triclinic LiO₆PPu (P1̄) | r2SCAN+U | O 2p electron count per atom (filled states): 4.7 | centre of gravity of the occupied O 2p states with respect to the top of the valence band: -2.66 eV
monoclinic C₄H₇N₃O₅S (Cc) | r2SCAN+rVV10 | N 2p electron count per atom (filled states): 3.9 | centre of gravity of the occupied N 2p states with respect to the top of the valence band: -5.97 eV | S 3p electron count per atom (filled states): 1.3 | centre of gravity of the occupied S 3p states with respect to the top of the valence band: -6.21 eV
MgRh7 (Fm-3m) | r²SCAN | Rh 4d electron count per atom (filled states): 8.2 | barycentre of the filled part of the Rh 4d band referenced to the Fermi energy: -2.82 eV
Rb3LaAc2Se6 (C2/m) | r2SCAN+rVV10 | Ac 5f electron count per atom (filled states): 0.5 | centre of gravity of the occupied Ac 5f states with respect to the top of the valence band: -1.78 eV | Se 4p electron count per atom (filled states): 4.8 | centre of gravity of the occupied Se 4p states with respect to the top of the valence band: -0.91 eV
trigonal K₃O₆RbTe₂ (P321) | r²SCAN | Rb 4p electron count per atom (filled states): 6.0 | centre of gravity of the occupied Rb 4p states with respect to the top of the valence band: -9.10 eV | K 3p electron count per atom (filled states): 6.0 | centre of gravity of the occupied K 3p states with respect to the top of the valence band: -11.72 eV | Te 5s electron count per atom (filled states): 1.2 | centre of gravity of the occupied Te 5s states with respect to the top of the valence band: -7.92 eV
orthorhombic AgZn₂ (Cmcm) | r²SCAN | Ag 4d electron count per atom (filled states): 9.9 | barycentre of the filled part of the Ag 4d band referenced to the Fermi energy: -5.39 eV | Zn 3d electron count per atom (filled states): 10 | barycentre of the filled part of the Zn 3d band referenced to the Fermi energy: -7.80 eV
monoclinic Na₂O₆PV (P2₁/c) | r²SCAN | V 3d electron count per atom (filled states): 3.0 | centre of gravity of the occupied V 3d states with respect to the top of the valence band: -2.70 eV | P 3p electron count per atom (filled states): 1.0 | centre of gravity of the occupied P 3p states with respect to the top of the valence band: -4.71 eV | O 2p electron count per atom (filled states): 4.9 | centre of gravity of the occupied O 2p states with respect to the top of the valence band: -2.15 eV
Sc4Pd2AgGa (R-3m) | r²SCAN | Ga 4s electron count per atom (filled states): 1.3 | barycentre of the filled part of the Ga 4s band referenced to the Fermi energy: -6.55 eV | Ga 4p electron count per atom (filled states): 2.8 | barycentre of the filled part of the Ga 4p band referenced to the Fermi energy: -2.34 eV
monoclinic C₃Ge₃Ta₂V₄ (C2/c) | r²SCAN | Ge 4p electron count per atom (filled states): 2.9 | barycentre of the filled part of the Ge 4p band referenced to the Fermi energy: -3.87 eV | C 2p electron count per atom (filled states): 3.3 | barycentre of the filled part of the C 2p band referenced to the Fermi energy: -4.87 eV
monoclinic C₇H₉NO (Pc) | r2SCAN+rVV10 | N 2p electron count per atom (filled states): 4.0 | centre of gravity of the occupied N 2p states with respect to the top of the valence band: -5.67 eV
monoclinic F₆FrHgRb₂ (P2₁/c) | r²SCAN | Rb 4p electron count per atom (filled states): 6.0 | centre of gravity of the occupied Rb 4p states with respect to the top of the valence band: -8.23 eV | Hg 5d electron count per atom (filled states): 9.5 | centre of gravity of the occupied Hg 5d states with respect to the top of the valence band: -5.10 eV | F 2p electron count per atom (filled states): 5.7 | centre of gravity of the occupied F 2p states with respect to the top of the valence band: -2.10 eV
rhombohedral Au₃Ba₈Si₄₃ (R32) | r²SCAN | Ba 5p electron count per atom (filled states): 6.0 | barycentre of the filled part of the Ba 5p band referenced to the Fermi energy: -14.57 eV | Au 5d electron count per atom (filled states): 9.6 | barycentre of the filled part of the Au 5d band referenced to the Fermi energy: -5.81 eV | Si 3p electron count per atom (filled states): 3.0 | barycentre of the filled part of the Si 3p band referenced to the Fermi energy: -4.47 eV
triclinic C₁₀H₁₆CaCuO₁₀ (P1̄) | r2SCAN+rVV10 | Cu 3d electron count per atom (filled states): 9.2 | centre of gravity of the occupied Cu 3d states with respect to the top of the valence band: -2.23 eV | H 1s electron count per atom (filled states): 0.6 | centre of gravity of the occupied H 1s states with respect to the top of the valence band: -4.97 eV | C 2p electron count per atom (filled states): 2.5 | centre of gravity of the occupied C 2p states with respect to the top of the valence band: -5.02 eV
orthorhombic NbRuTa₄ (Cmmm) | r²SCAN | Ta 5d electron count per atom (filled states): 3.9 | barycentre of the filled part of the Ta 5d band referenced to the Fermi energy: -2.08 eV | Nb 4d electron count per atom (filled states): 4.5 | barycentre of the filled part of the Nb 4d band referenced to the Fermi energy: -1.78 eV | Ru 4d electron count per atom (filled states): 7.2 | barycentre of the filled part of the Ru 4d band referenced to the Fermi energy: -2.87 eV
apatite-type Ba₅FO₁₂P₃ | r²SCAN | F 2p electron count per atom (filled states): 5.8 | centre of gravity of the occupied F 2p states with respect to the top of the valence band: -2.51 eV
rhombohedral Ba₂NiPt₆Si (R3̄m) | r²SCAN | Si 3p electron count per atom (filled states): 2.9 | barycentre of the filled part of the Si 3p band referenced to the Fermi energy: -4.13 eV
hexagonal C₃GeTi₄ (P6₃/mmc) | r²SCAN | C 2p electron count per atom (filled states): 3.4 | barycentre of the filled part of the C 2p band referenced to the Fermi energy: -3.49 eV
rhombohedral Ni₃Te₂ (R32) | r²SCAN | Ni 3d electron count per atom (filled states): 8.9 | barycentre of the filled part of the Ni 3d band referenced to the Fermi energy: -1.89 eV | Te 5s electron count per atom (filled states): 1.8 | barycentre of the filled part of the Te 5s band referenced to the Fermi energy: -12.55 eV | Te 5p electron count per atom (filled states): 4.3 | barycentre of the filled part of the Te 5p band referenced to the Fermi energy: -4.56 eV
monoclinic BNiO₅Sb (C2/c) | r2SCAN+U | B 2p electron count per atom (filled states): 1.0 | centre of gravity of the occupied B 2p states with respect to the top of the valence band: -5.40 eV | O 2p electron count per atom (filled states): 5.0 | centre of gravity of the occupied O 2p states with respect to the top of the valence band: -3.09 eV
monoclinic P₃PdSr₂ (P2₁/c) | r²SCAN | Pd 4d electron count per atom (filled states): 9.4 | barycentre of the filled part of the Pd 4d band referenced to the Fermi energy: -3.34 eV | P 3p electron count per atom (filled states): 4.0 | barycentre of the filled part of the P 3p band referenced to the Fermi energy: -3.39 eV
hexagonal Al₃Sb₃Y₁₀ (P6̄2m) | r²SCAN | Y 4d electron count per atom (filled states): 2.0 | barycentre of the filled part of the Y 4d band referenced to the Fermi energy: -1.58 eV | Al 3p electron count per atom (filled states): 2.6 | barycentre of the filled part of the Al 3p band referenced to the Fermi energy: -1.27 eV | Sb 5s electron count per atom (filled states): 1.5 | barycentre of the filled part of the Sb 5s band referenced to the Fermi energy: -9.89 eV
trigonal BaMnO₈V₂ (P3̄) | r2SCAN+U | O 2p electron count per atom (filled states): 4.9 | centre of gravity of the occupied O 2p states with respect to the top of the valence band: -1.94 eV
monoclinic CuS₃ScSn (P2₁/m) | r²SCAN | Cu 3d electron count per atom (filled states): 9.7 | centre of gravity of the occupied Cu 3d states with respect to the top of the valence band: -2.34 eV | Sc 3d electron count per atom (filled states): 1.7 | Sn 5s electron count per atom (filled states): 1.9 | centre of gravity of the occupied Sn 5s states with respect to the top of the valence band: -5.75 eV | Sn 5p electron count per atom (filled states): 1.6
Sm2Rh3Ge (R-3m) | r²SCAN | Sm 5d electron count per atom (filled states): 2.1 | barycentre of the filled part of the Sm 5d band referenced to the Fermi energy: -2.72 eV | Rh 4d electron count per atom (filled states): 8.4 | barycentre of the filled part of the Rh 4d band referenced to the Fermi energy: -2.56 eV | Ge 4s electron count per atom (filled states): 1.3 | barycentre of the filled part of the Ge 4s band referenced to the Fermi energy: -9.64 eV
Sc3C2 (R-3m) | r2SCAN+rVV10 | Sc 3d electron count per atom (filled states): 1.7 | C 2p electron count per atom (filled states): 3.5 | barycentre of the filled part of the C 2p band referenced to the Fermi energy: -1.76 eV
orthorhombic In₃Mg₄Sn (Pmma) | r²SCAN | In 5s electron count per atom (filled states): 1.5 | barycentre of the filled part of the In 5s band referenced to the Fermi energy: -5.37 eV | In 5p electron count per atom (filled states): 2.7 | barycentre of the filled part of the In 5p band referenced to the Fermi energy: -3.07 eV | Sn 5s electron count per atom (filled states): 1.7 | barycentre of the filled part of the Sn 5s band referenced to the Fermi energy: -7.15 eV
orthorhombic Br₃INb (Immm) | r2SCAN+rVV10 | Nb 4d electron count per atom (filled states): 3.9 | I 5p electron count per atom (filled states): 5.2 | centre of gravity of the occupied I 5p states with respect to the top of the valence band: -1.71 eV | Br 4p electron count per atom (filled states): 5.2 | centre of gravity of the occupied Br 4p states with respect to the top of the valence band: -2.71 eV
trigonal In₂PdPt₃Y₂ (P3m1) | r²SCAN | Y 4d electron count per atom (filled states): 2.0 | barycentre of the filled part of the Y 4d band referenced to the Fermi energy: -2.77 eV | Pd 4d electron count per atom (filled states): 9.3 | barycentre of the filled part of the Pd 4d band referenced to the Fermi energy: -3.10 eV | Pt 5d electron count per atom (filled states): 9.0 | barycentre of the filled part of the Pt 5d band referenced to the Fermi energy: -3.25 eV
SrLa2WO7 (P21/c) | r²SCAN | La 5d electron count per atom (filled states): 1.1 | centre of gravity of the occupied La 5d states with respect to the top of the valence band: -2.25 eV | La 4f electron count per atom (filled states): 0.2 | centre of gravity of the occupied La 4f states with respect to the top of the valence band: -1.22 eV | W 5d electron count per atom (filled states): 3.0 | centre of gravity of the occupied W 5d states with respect to the top of the valence band: -4.13 eV
hexagonal InPtTh (P6̄2m) | r²SCAN | In 5s electron count per atom (filled states): 1.1 | barycentre of the filled part of the In 5s band referenced to the Fermi energy: -6.00 eV | In 5p electron count per atom (filled states): 2.1 | barycentre of the filled part of the In 5p band referenced to the Fermi energy: -2.73 eV
La6RuGe2 (P-62m) | r²SCAN | La 5d electron count per atom (filled states): 2.2 | barycentre of the filled part of the La 5d band referenced to the Fermi energy: -1.70 eV | La 4f electron count per atom (filled states): 0.2 | barycentre of the filled part of the La 4f band referenced to the Fermi energy: -1.40 eV | Ru 4d electron count per atom (filled states): 7.3 | barycentre of the filled part of the Ru 4d band referenced to the Fermi energy: -2.08 eV
tetragonal CoRh₄Sc₅ (P4/mmm) | r²SCAN | Sc 3d electron count per atom (filled states): 1.8 | barycentre of the filled part of the Sc 3d band referenced to the Fermi energy: -2.49 eV | Co 3d electron count per atom (filled states): 7.9 | barycentre of the filled part of the Co 3d band referenced to the Fermi energy: -1.93 eV | Rh 4d electron count per atom (filled states): 8.4 | barycentre of the filled part of the Rh 4d band referenced to the Fermi energy: -2.90 eV